{"compound": "monoclinic hafnium dioxide", "system": "defect pair of a carbon atom occupying an oxygen lattice site and a tin atom occupying a hafnium lattice site, on the O site with 3 Hf neighbours at a mean 2.08 Å, net spin 0 μB at charge +2 and 1 μB at charge +1, in a metastable form at charge +1", "method": "HISS", "remark": "it has rearranged away from the named sites; one charge is never the lowest (negative U); this method missed its lab check", "transition level ε(2+/1+) measured from the VBM [eV]": 5.42, "transition level ε(2+/1+) measured down from the CBM [eV]": 1.16}
{"compound": "CuAu-ordered Ga₀.₅Al₀.₅As", "system": "rhenium atom occupying an aluminum lattice site, an ordered alloy", "method": "G0W0@r²SCAN + r²SCAN relaxation energies", "remark": "spin-orbit coupling matters here, and is left out; less sure for a partly filled d or f shell; not converged with the cell's size; not checked against measurements", "transition level ε(1+/0) measured from the VBM [eV]": 0.69}
{"compound": "ordered Hf₀.₅Zr₀.₅O₂", "space_group": "Cmmm", "system": "barium atom occupying a hafnium lattice site", "method": "G0W0@r²SCAN + r²SCAN relaxation energies", "remark": "the carriers may be the host's own; a charge may not be stable; the host's gap may be too narrow; the carriers probably lie mostly on the host's atoms; not converged with the cell's size; not checked against measurements", "transition level ε(2+/1+) measured from the VBM [eV]": 0.64}
{"compound": "sinoite (disilicon dinitride oxide)", "system": "antimony atom occupying a silicon lattice site, net spin 0 μB at charge -1 and 1 μB at charge -2", "method": "HISS", "remark": "one charge is never the lowest (negative U); the same atoms are lower as another defect; this method missed its lab check", "transition level ε(1-/2-) measured from the VBM [eV]": 6.54, "transition level ε(1-/2-) measured down from the CBM [eV]": 0.89}
{"compound": "tetragonal barium titanium oxide", "system": "erbium atom occupying a barium lattice site", "method": "DD-RSH-CAM", "remark": "the perfect host is probably unstable at 0 K; this method missed its lab check; 4f levels left out", "transition level ε(1+/0) measured from the VBM [eV]": 3.66, "transition level ε(1+/0) measured down from the CBM [eV]": 0.65}
{"compound": "wurtzite gallium mononitride", "system": "defect pair of a calcium atom occupying a gallium lattice site and a gallium-site vacancy, net spin 2 μB at charge +2 and 1 μB at charge +1", "method": "HISS", "remark": "the same atoms are lower as another defect; this method missed its lab check", "transition level ε(2+/1+) measured from the VBM [eV]": 0.89, "transition level ε(2+/1+) measured down from the CBM [eV]": 3.16}
{"compound": "tetragonal ordered Mg₀.₅Zn₀.₅Se", "space_group": "P-4m2", "system": "aluminum atom occupying a zinc lattice site, an ordered alloy", "method": "DD-RSH-CAM + a hydrogenic model with r²SCAN's band mass", "remark": "this method missed its lab check", "transition level ε(1+/0) measured from the VBM [eV]": 3.71, "transition level ε(1+/0) measured down from the CBM [eV]": 0.04}
{"compound": "rhombohedral molybdenum(IV) sulfide", "system": "strontium atom occupying a molybdenum lattice site", "method": "DD-RSH-CAM", "transition level ε(0/1-) measured from the VBM [eV]": 0.07, "transition level ε(0/1-) measured down from the CBM [eV]": 1.25, "transition level ε(1-/2-) measured from the VBM [eV]": 0.65, "transition level ε(1-/2-) measured down from the CBM [eV]": 0.67}
{"compound": "wurtzite aluminium nitride", "space_group": "P6₃mc", "system": "defect pair of a boron atom occupying an aluminum lattice site and a hydrogen interstitial defect, net spin 1 μB at charge 0 and 0 μB at charge -1, in a metastable form at charge -1", "method": "DD-r²SCAN", "remark": "one charge is never the lowest (negative U)", "transition level ε(0/1-) measured from the VBM [eV]": 5.51, "transition level ε(0/1-) measured down from the CBM [eV]": 1.13}